Simulation summary

Crystal & Symmetry & System & Method & Remark & Result \\
\hline
the reaction SiHCl3* → SiHCl2* + Cl* on Si-terminated CoSi2(111) precovered with 2.7 Me-amd per nm² & - & 1.49 nm² cell, Me-amd: N,N'-dimethylacetamidinate & r²SCAN+rVV10//rev-vdW-DF2 & the same calculation in rev-vdW-DF2 missed its lab check on clean surfaces' barriers; the layer has a lower arrangement that the search missed; the barrier may be too low, as DFT didn't follow the whole path & activation barrier relative to the adsorbed reactant 1.03 eV; transition-state energy referenced to the vapor-phase reactant 0.59 eV \\
vacant O site near the interface of SiO$_2$ on 4H-SiC (0001) and (000-1) & - & 3.5 Å into the amorphous SiO2 from interface 1, the Si face, (0001), of 4H-SiC against SiO2, total charge 0, reaction: Si-Si + NH3 → Si-NH2 + H-Si & r2SCAN meta-GGA & one path at one site in one model; the bonds that change differ from those named; not checked against measurements & energy difference between final and initial states, E$_f$ − E$_i$ -0.42 eV \\
α-cristobalite SiO2(101) with 4.9 single silanols per nm² & - & O atom (in Cl3HOV; bonded to H and V; donating an H bond to O) of the adsorbed product of the step O-H* + VOCl3 → O-VCl3(OH)*, coverage 0.61 per nm² & r²SCAN on r²SCAN+rVV10 geometries & the product may have lower forms & Bader charge on O in the ground state -0.97 e; atoms-in-molecules (AIM) charge on O with the core vacancy present and its charge counted -0.67 e; number of electrons gained by the adsorbate on core-hole formation from Bader analysis, which overestimates the charge transfer 0.23 \\
a-In–Ga–Zn–O with cation ratio In:Ga:Zn = 1:3:6 & - & Zn atom (bonded to 4 O; 3.91 Å from the defect) at an O vacancy holding two H (charge 0; as two H on metals; the missing O was bonded to 2 Ga and 1 Zn; nearest metals Ga at 1.8 Å, Ga at 1.9 Å, Zn at 2.5 Å, Ga at 2.6 Å and Zn at 3.2 Å) & r2SCAN meta-GGA & not checked against measurements; a learned potential made the glass; with the core hole its sign may differ & initial-state ΔBE(Zn 1s) vs. the Zn mean in the defect-free film 0.20 eV; initial-state Zn 1s core-level binding energy shift relative to the same atom in the defect-free structure -0.06 eV \\
bilayer of MoSSe (S-Mo-Se from the bottom) on MoSSe (Se-Mo-S from the bottom) in AbA AbA stacking & - & under 4 GPa of vertical compressive stress, atomic planes lettered upward, capitals mark anions & HSE06-D3(BJ) on r²SCAN+rVV10 geometries & not checked against measurements; sensitive to the layer spacing, which this method didn't relax & GSFE (enthalpy) w.r.t. AbA BcB stacking 269.82 meV per unit cell \\
a-In–Ga–Zn–O with cation ratio In:Ga:Zn = 5:1:6 & - & O atom (bonded to 1 In and 3 Zn; 2.40 Å from the defect) at an O vacancy with one H 2.4 Å away (charge -1; as H on metal; the missing O was bonded to 1 In and 2 Zn; the metals nearest to the vacant site are Zn at 1.5 Å, Zn at 1.6 Å, In at 2.4 Å, Zn at 2.8 Å and Zn at 2.9 Å) & HSE06 on r²SCAN geometries & such values missed their lab check; a learned potential made the glass; it may ionize in a larger cell; metals trap two of the electrons, and in HSE06 such forms are almost never as stable as charge +1 & nuclear quadrupole coupling constant C_Q of ¹⁷O -2.02 MHz \\
crystalline GaF$_3$ & R-3c & etch reaction GaF3(s) + 3 H2O(g) → Ga(OH)3(g) + 3 HF(g) & ωB97M-V//r²SCAN+rVV10 & only r2SCAN+rVV10 has a lab check's verdict & ΔE$_{rxn}$ per atom removed (overall reaction) 3.40 eV \\
zincblende BAs & - & interstitial Mn atom (Mn$_{i}$) & HSE06 hybrid DFT & a lower state may be missing; a charge may not be stable; this method missed its lab check & highest thermodynamically stable charge state 2 e; minimum stable charge state -1 e \\
otherwise H-terminated Si(001)-(2×1) & - & reaction BH2* + H* → BH* + H2(g) (elimination from an adsorbed fragment; the group's H leaves with the other site's H) at neighbouring atoms of two dimers in one row (Si-BH2 and Si-H), surface supercell of 2.36 nm² & RPBE//r²SCAN+rVV10 & not checked against measurements & reaction energy including product desorption 0.80 eV \\
pristine Al(111) & - & Cl atom (bonded to Si) of intact adsorbed SiHCl3, adsorbed at a surface density of 0.91 × 10¹⁴ per cm² & RPBE ΔSCF on r²SCAN+rVV10 geometries & not checked against measurements; partly dissociated, with a bond stretched by over 18%; at best metastable, as a reacted form is lower; a charge-transfer final state, so the main line may lie higher & BE(Cl 2p3/2) + Φ(adsorbate-free surface) − BE(Cl 2p3/2, Cl bonded to Si in SiHCl$_3$ gas) -3.35 eV \\
a-In–Ga–Zn–O with cation ratio In:Ga:Zn = 1:1:2 & - & O atom (bonded to 2 Ga and 1 Zn; 2.59 Å from the defect) at interstitial H (charge -1; as a hydroxyl; nearest metals Zn at 2.5 Å, Ga at 2.5 Å, Zn at 2.6 Å, Ga at 2.7 Å and Zn at 2.8 Å) & r2SCAN meta-GGA & such values missed their lab check; a learned potential made the glass; metals trap two of the electrons, and in HSE06 such forms are almost never as stable as charge +1; includes a lasting rearrangement of the glass & nuclear quadrupole coupling constant C_Q of ¹⁷O 5.16 MHz; electric field gradient asymmetry parameter 0.61 \\
cleavage of adsorbed RuO$_4$ to adsorbed RuO$_3$ plus adsorbed O on Ru/Si-terminated CsCl-type RuSi(110) precovered to 16.5 Ru per nm² & - & A = 0.97 nm² & optB88-vdW//rev-vdW-DF2 & the same calculation in rev-vdW-DF2 missed its lab check on clean surfaces' barriers; the surface itself rearranges; the program warned about an electronic state & transition-state energy referenced to the vapor-phase reactant -6.81 eV; difference in gas-referenced transition-state energy between the covered and clean surfaces (covered − clean) -2.62 eV \\
dissociation of adsorbed Al(N(CH$_3$)$_2$)(acac) into adsorbed Al(N(CH$_3$)$_2$) and adsorbed acac on the Al/Ru-terminated RuAl(110) surface & - & acac: acetylacetonate & rev-vdW-DF2 & DFT didn't follow the whole path & d$_{TS}$(Al-O), breaking bond 2.70 Å; magnitude of the TS imaginary frequency with the slab atoms held fixed 78 cm⁻¹; transition-state net Bader charge of the adsorbate -0.73 e; zero-point vibrational energy correction to the forward reaction barrier -0.09 eV \\
β-Si$_3$N$_4$(0001) slab capped with 6.0 NH$_2$/nm² and 6.0 NH/nm² & - & etch step (*N)2(*NH)Hf(NH2) + HCl(g) → (*N)2(*NH)HfCl + NH3(g) (HCl replacing NH2; Hf in place of the reacting Si atom; the site also has a dative bond to *NH), in-plane cell area of 1.50 nm² & HSE06-D3(BJ)//r²SCAN+rVV10 & not checked against measurements & overall reaction energy (isolated reactants to isolated products) -1.48 eV; energy change on forming the adsorbed products from the separated reactants -1.91 eV; desorption energy of the gas-phase product 0.42 eV \\
cubic GaSb & F$\bar{4}$3m, cubic & Sb-site Si at the 30° Ga-core Shockley partial, Burgers vector 1/6⟨112⟩, line along ⟨110⟩, glide plane (111), core structure: glide set, with its core atoms paired along the line, one defect per 17.3 Å of line & HSE06 on r²SCAN geometries & not checked against measurements; an electronic state is unsure & equilibrium charge state q at the dislocation core for E$_F$ = E$_{VBM}$ + E$_g$/2 -1 e; ground-state charge of the defect in bulk material away from the dislocation, E$_F$ at the middle of the band gap -1 e \\
aqueous cleavage of the Si-Si bond of SiF3-SiH2CH3 (a cluster model of carbon-doped silicon) by water & - & 3 further explicit waters, in pure water, a second alternative to the lowest path found, associative path & r²SCAN-D4/SMD//B3LYP-D4 & this method missed its lab check; a structure keeps a stray imaginary mode & overall free-energy barrier ΔG‡ (25 °C, largest climb from the reactants or any earlier minimum) 112.9 kJ/mol \\
zinc-blende InP & F-43m & Mg on In's site next to Sn on In's site, in its lowest form at each charge & DD-r²SCAN & - & relaxation volume in charge state 0 -2.4 Å3; (dE_f/dε_∥)_min over orientations, (001) biaxial strain, tension positive, q = 0 7 meV/%; largest (most positive or least negative) strain derivative of the formation energy among defect orientations, (001) biaxial tension, q = 0 11 meV/%; lowest slope of formation energy vs. tensile strain among defect orientations, uniaxial stress along [110], charge 0 3 meV/%; highest slope of formation energy vs. tensile strain among defect orientations, uniaxial stress along [110], charge 0 5 meV/% \\
amorphous oxide of Ga and Zn in the atomic ratio 2:1 & - & H atom (of a hydroxyl; nearest O at 0.987 and 1.87 Å; its O has Ga at 1.90 Å (which has 4 O), Zn at 1.98 Å (4 O), Zn at 2.46 Å (3 O)) at interstitial H (charge -1; as a hydroxyl; nearest metals Ga at 2.4 Å, Zn at 2.5 Å, Zn at 2.6 Å, Zn at 2.6 Å and Ga at 2.7 Å) & LAK on r²SCAN geometries & such values missed their lab check, which had only other elements; a learned potential made the glass; metals trap two of the electrons; includes a lasting rearrangement of the glass & C_Q(²H) 0.225 MHz; electric field gradient asymmetry parameter 0.05 \\
cluster of 4 bismuth atoms on the molybdenum (110) surface with half a monolayer of oxygen ordered (2×1) in threefold hollow sites & - & no reaction with the surface & GGA-PBEsol & the same calculation in r2SCAN+rVV10 missed its lab check; a larger cell may hold a lower, longer shape; the flat form isn't level & flat-lying to heaped or upright conversion energy 0.90 eV \\
rhombohedral perovskite LaAlO$_3$ & - & Ta substituting for Al (Ta$_{Al}$) & HSE06 hybrid DFT & - & ZPL (h⁺ capture at q = +1) 4.66 eV; relaxation energy for hole capture in charge state +1 1.06 eV; mean phonon energy ħω for hole capture at q = +1 79 meV; S (Huang–Rhys, lower bound) for h⁺ capture at q = +1 13.4; classical energy barrier for hole capture by multiphonon emission at charge +1 3.06 eV; photoluminescence peak energy for radiative recombination of a valence-band hole with the defect in charge state +1 3.60 eV \\
wurtzite AlN & P63mc & Y on Al's site next to Y on Al's site, charge -1, spin 1/2, about Cs symmetry, nucleus: N with 3 Al at 1.82 to 1.86 Å and 1 Y at 2.17 Å, 2.17 Å from the atom with the most spin, mean of 2 alike & HSE06 hybrid DFT & - & principal component of A(¹⁴N) with the smallest absolute value 12.1 MHz; principal component of A(¹⁴N) with the second-largest magnitude 12.5 MHz; ¹⁴N hyperfine A-tensor eigenvalue with the largest absolute value 15.3 MHz; core spin-polarisation contribution to the ¹⁴N Fermi contact term -0.46 MHz \\
surface reaction CO$_2$* → CO* + O* on CoAl (110), Al/Co-terminated, carrying 6.6 CO per nm² beforehand & - & A = 0.91 nm² & harmonic transition-state theory on rev-vdW-DF2 & this method missed its lab check on clean surfaces' barriers; the layer rearranges into a higher form than its reference, and a lower one may exist; any barrier to entering the layer is left out & log10 of the reactive uptake coefficient at 300 °C, excluding site blocking by the layer -0.3 \\
cyclo[CH$_2$CH$_2$CHCHCH]* → CpH* + H* on Rh(100) & - & - & rev-vdW-DF2 & this method missed its lab check & activation barrier relative to the adsorbed reactant 0.20 eV \\
the reaction Cu(acac)2* → Cu(CH3C(O)CHC(CH2)O)(acac)* + H* on Al/Cu-terminated η2-CuAl(001) (axes b < c < a) & - & acac: acetylacetonate & r²SCAN+rVV10//rev-vdW-DF2 & the same calculation in rev-vdW-DF2 missed its lab check; it probably has a faster way to split & activation barrier relative to the adsorbed reactant 0.86 eV; transition-state energy referenced to the vapor-phase reactant -3.71 eV \\